First-principles data

HSE gives Pt_Ir^0 in Pt3IrZr2Si4 (#115) (supercell size: 40 atoms, reference: pure elements) (remark: doubtful: it includes the strain energy of another functional's geometry) a formation energy E_f of 0.54 eV.
MACE-MPA-0 (machine-learned potential) gives Y_In^0 (site 1 of 2) in In2YKBr6 (#146) (supercell size: 30 atoms, reference: pure elements) a formation energy E_f of -1.02 eV.
GGA-PBEsol gives V_Ga^0 (site 1 of 7) in Ga7PSb6 (#1) (supercell size: 28 atoms, reference: pure elements) a formation energy E_f of 2.21 eV.
PET-OMat-S (machine-learned potential) predicts that Li_Cu^0 in Cu2LiKCl4 (#23) (supercell size: 32 atoms, reference: pure elements) has a formation energy E_f of -2.27 eV.